With GFN1-xTB (tight binding), we obtain for h-BN (biaxial ε_∥ = -3%, (0001) plane) an electron effective mass of 0.70 m_e.

Calculations on ordered KTa0.5Nb0.5O3 (R3m) with GGA-PBEsol yield an electron effective mass of 0.46 m_e.

With revPBE, we obtain for half-Heusler MgLiP an electron effective mass of 0.32 m_e.

With GGA-PBEsol, we obtain for beta-BeO an electron effective mass of 0.58 m_e.